Calculated properties

Task: estimate the HSE06 result for In substituting for Zn (site 1 of 3) in Ba2PdZn4Ge3 [C222] (1 in 12).
Answer: density of states within about 0.4 eV of the Fermi level 0.206 states/eV per atom

Task: estimate the vdW-DF-cx result for LaPt4Ni [P-31m].
Answer: density of states within about 0.4 eV of the Fermi level 0.786 states/eV per atom

Q: What does r²SCAN give for a 2D sheet of Pd2FeO6 (remark: doubtful: the cell's symmetry or starting geometry may have kept it from a lower structure)?
A: The density of states within about 0.4 eV of the Fermi level is 0.319 states/eV per atom and the spin polarisation near the Fermi level is 91.04 %.

Task: estimate the OFR2 result for a neutral Si-on-Sn antisite (Si_{Sn}) (site 1 of 2) in SnSi5 [P3m1] (calculated in a cell of 36 atoms).
Answer: density of states within about 0.4 eV of the Fermi level 0.082 states/eV per atom

Task: estimate the WC result for PdZn5 [Amm2].
Answer: density of states within about 0.4 eV of the Fermi level 0.256 states/eV per atom

Task: estimate the LDA result for RhLa3O7 [Cmcm].
Answer: density of states within about 0.4 eV of the Fermi level 0.463 states/eV per atom, spin polarisation near the Fermi level -34.09 % and largest spin moment on one atom 0.953 μB

Q: What does TASK give for PtGaAl4 [Fddd] (remark: doubtful)?
A: The density of states within about 0.4 eV of the Fermi level is 0.214 states/eV per atom.

Q: What does HSEsol give for a neutral Al-on-Ru antisite (next to 8 Al, 1 Ni and 5 Ru) in Ru2NiAl2 [I4mm] (25-atom cell)?
A: The density of states within about 0.4 eV of the Fermi level is 0.524 states/eV per atom.

Q: What does r²SCAN give for Sr incorporated on the Ba sublattice (Sr_{Ba}) in InPt2Ba [P63/mmc] (site fraction 1/8) (remark: doubtful)?
A: The density of states within about 0.4 eV of the Fermi level is 0.364 states/eV per atom.

Task: estimate the OFR2 result for O incorporated on the B sublattice (O_{B}) in NiFeB [Pnma] (site fraction 1/8).
Answer: density of states within about 0.4 eV of the Fermi level 0.632 states/eV per atom, spin polarisation near the Fermi level -42.88 %, net spin moment of the cell 20.9 μB and largest spin moment on one atom 2.485 μB

Q: What does r2SCAN+rVV10 give for a neutral Mo-on-vanadium antisite (Mo_{V}) (next to 6 S) in V2Mo2S7Se [P3m1] (calculated in a cell of 36 atoms)?
A: The density of states within about 0.4 eV of the Fermi level is 0.182 states/eV per atom, the spin polarisation near the Fermi level is -41.40 %, the net spin moment of the cell is 4.393 μB and the largest spin moment on one atom is 0.950 μB.

Task: estimate the PBEsol result for a neutral Cr vacancy in TaMo2CrN2 [P4mm] (24-atom cell).
Answer: density of states within about 0.4 eV of the Fermi level 0.575 states/eV per atom, spin polarisation near the Fermi level 8.76 %, net spin moment of the cell 4.278 μB and largest spin moment on one atom 1.718 μB